DD-PBE0 on HSE06 geometries gives Ga on Al's site next to a vacancy of Al in wurtzite AlN in P63mc (charge -1, spin 1, about C1 symmetry) an integrated spin density summed over all Al sites of 0.01 electrons, an integrated spin density summed over all Ga sites of 0.00 electrons and an integrated spin density summed over all N sites of 1.99 electrons.
r2SCAN on HSE06 geometries predicts that a La–O defect pair (La_Al–O_i) in sapphire (Al2O3) (defect charge +1, electron spin 1/2, point symmetry ~C1) has an integrated spin density summed over all Al sites of 0.00 electrons, an integrated spin density summed over all La sites of 0.00 electrons and an integrated spin density summed over all O sites of 1.00 electrons.